formula, space group, theory, result
AgCu3OS, R3m, PBE, lattice constant a 5.940 Å; lattice constant c 10.15 Å; density 5.569 g/cm³; mean distance to the nearest neighbour 1.975 Å
AlGa5P6, Cm, PBE, lattice constant a 6.740 Å; lattice constant b 11.67 Å; lattice constant c 6.741 Å; density 3.729 g/cm³; mean distance to the nearest neighbour 2.381 Å; β of the conventional cell 109.5 °